Computed values

Meep, on r²SCAN+U gives CuCr2O4 (I41/amd) (gap: own, wavelength: 220, period: 114, width: 34, height: 171) an extinction ratio of the wire-grid polariser at a wavelength of 220 nm of 36.4 dB and a wire-grid polarizer transmittance at 220 nm of 21 %.